Within r²SCAN+rVV10, AlNbRu2(100) (space group Fm-3m) is found to have a surface energy of 3.48 J/m².

Within r2SCAN, double perovskite ScSr2SbO6 (space group P2_1/c) is found to have a density of 5.58 g/cm³, an energy above competing phases of -94 meV/atom and a cohesive energy of 5.69 eV/atom. In the lab, ScSr2SbO6 (tetragonal) shows a density of 5.49 g/cm³.

Zr6Sb2N(20-1) (space group C2/m) was studied in r2SCAN, where its work function equals 3.78 eV.

The Ga_Si defect in Mg2Si2As3P (space group C2) was studied in the study of a defect (r²SCAN, against HSE06's band edges), where its defect's formation energy in mid-gap, under the growth that favours it equals 0.55 eV and its defect's formation energy in mid-gap on its cheapest site, under the growth that favours it equals 0.55 eV.

Within r2SCAN, AlLaTeO6 (space group P312) is found to have a density of 5.54 g/cm³, an energy above competing phases of -25 meV/atom and a cohesive energy of 5.57 eV/atom.

Within r2SCAN, Ti5VFe4 (space group P4/mmm) is found to have an energy of formation of -0.17 eV per atom.

Within r²SCAN+rVV10, without spin-orbit coupling, averaged at 300 K, over all directions, ScBiO4 (space group Cmmm) is found to have a mean hole mass of 1.76 mₑ.

Within LDA, Al7Ca2(10-10) (space group R-3m) is found to have a surface energy of 1.02 J/m².